First-principles data

polar Pca2₁ HfO2 containing Sc on 6.25% of cation sites together with compensating O-site vacancies on 1.56% of O sites, (111) film, equibiaxial strain 0%, one SQS realization, cell contents Hf30Sc2O63 / DFT (PBEsol) (remark: not checked against measurements) / theoretical energy band gap (counting any defect levels) 3.52 eV